DFT results

DFT (r2SCAN) gives cubic ordered Zr₀.₇₅Ti₀.₂₅O₂ (P4̄3m, #215) a bulk elastic modulus of 229 GPa.

r2SCAN+rVV10 predicts that Ba5Zn6 (Cmmm) has a bulk elastic modulus of 24 GPa.

DFT (r2SCAN) predicts that tetragonal praseodymium disilicide (I4₁/amd, #141) has a bulk elastic modulus of 84 GPa.

DFT (r2SCAN) predicts that orthorhombic Mg₂Al₄Si₅O₁₈ (Cccm, #66) has a bulk elastic modulus of 133 GPa. Measurements on Mg2Al4Si5O18 (cordierite) find a bulk modulus of 117 GPa (ceramic, derived from measured Young's and shear moduli, 97% dense, resonance).